Computed values

HSE06 predicts that Ba6Mg6As5PH6 [#157] has a calculated density of 4.326 g/cm3, a mean nearest-neighbor separation of 2.275 Å, a cell parameter a of 7.766 Å, a unit-cell edge length c of 10.15 Å, an average distance from As to its 3 nearest neighbors of 2.631 Å and an average distance from P to its 3 nearest neighbors of 2.567 Å.
HSE06 gives the (110) surface plane of BaPdIn [#12] (8.8 Å film) a computed bandgap of 0.00 eV.
r2SCAN predicts that the (110) surface plane of Y3NbRu4 [#123] (6.9 Å film) has a density of states within about 0.2 eV of the Fermi energy of 0.967 states/eV per atom.
r2SCAN predicts that a neutral scandium vacancy (V_{Sc}) (site 2 of 4) in Sc3ZrO [#8] (30-atom cell) has a mean outward displacement of first-shell atoms from the defect site of 0.164 Å and a maximum atomic displacement in the host lattice of 0.175 Å.
vdW-DF-cx predicts that Ir substituting for Bi in Bi2Si3O9 [P63/m] (1 in 4) has a computed max. energy gap near E_F of 1.579 eV and a computed energy gap between occupied and unoccupied states of 1.579 eV.
r2SCAN gives TaNbNi2 [#74] a heat of formation of -0.19 eV per atom.
GAM predicts that a (100)-cut slab of BaPt2Zn4 (about 8 Å thick (on the ordered crystal's own axes), with Cd for the outermost Zn) has a vacuum work function of 3.70 eV.
PBEsol+DMFT gives ScZrRu2 [#225] a largest screened d-shell local moment in the paramagnetic phase of 0.069 Bohr magnetons and a largest equal-time local magnetic moment of any d shell of 1.444 Bohr magnetons.
rev-vdW-DF2 predicts that zinc on the aluminum site (Zn_{Al}) in TiRhCuAl [#216] (1 in 8) has a density of states within about 0.4 eV of the Fermi energy of 0.720 states/eV per atom.
HSE06 gives Sn5Ge4Si7 [Pm] a heat of formation of 0.16 eV per atom.
MGGAC predicts that HfS2 [R-3m] has a m_e* of 0.59 mₑ.
r2SCAN gives the (001) surface of CoAl12 [Im-3] (11.1 Å film) a vacuum work function of 4.07 eV.